DFT results

| crystal | space group | system | experimental value | theory | remark | result |
|---|---|---|---|---|---|---|
| Cu4CsSe3 | #123 | - | - | r2SCAN+rVV10 | the crystal is unstable | energy release (−ΔE) on reactive uptake of O2 3.47 eV per molecule |
| Ra2BiO4 | Cmmm | - | - | r2SCAN | - | ΔE_f -2.14 eV/atom |
| TcVCl6 | #146 | - | - | r2SCAN with spin-orbit coupling in second variation | - | orbital moment m_L of the most magnetic atom calculated with r²SCAN -0.038 μ_B |
| thallium pyrovanadate | #164 | - | - | r2SCAN+rVV10 | - | net magnetization 0.00 μ_B/atom |
| Ra5SbSe4 | #12 | - | - | r2SCAN | - | theoretical density 6.34 g cm⁻³; decomposition energy ΔE_d (compound minus competing phases) 36 meV/atom; cohesive energy 3.98 eV/atom; density of states at the Fermi level 0.00 per eV per atom |
| cubic double perovskite OsLuBa2O6 | - | - | - | PBE | - | net magnetization 0.00 μ_B/atom |
| BaSiP2O8 | #12 | - | - | HSE06 | - | V/N 12.6 Å³ per atom |
| Ni2ScSi2 | #139 | - | - | PBE | - | bulk modulus 144 GPa |
| SrHgC2O6 | #148 | - | - | HSE06 | - | calculated band-gap energy 3.76 eV |
| InFeMgS4 | #11 | - | - | r2SCAN | - | calculated smallest direct band-gap energy E_g,dir 0.99 eV |
| CaBaSi | #62 | - | - | r2SCAN+rVV10 | - | ΔE_f -0.55 eV/atom |
| As2O3 | C2 | - | As2O3 (phase not stated): formation enthalpy -157 kcal/mol (298 K) | r2SCAN+rVV10 | - | ΔE_f -1.28 eV/atom |
| Pt5Sc2ULu2 | #63 | - | - | r2SCAN | - | V/N 20.2 Å³ per atom |
| Fe5Pb2O9 | #8 | - | - | r2SCAN+U | - | ΔE_f -1.51 eV/atom |
| HeCoF3 | I4/mcm | transition: Néel | - | PBE+U linear response | - | paramagnetic Curie temperature θ_p from linear-response theory -612 K; magnon bandwidth from linear-response theory 98 meV; magnon velocity from linear response 33.7 km s⁻¹ |
| beta″-Al3Mg | - | - | - | r2SCAN | - | ΔE_f 0.01 eV/atom |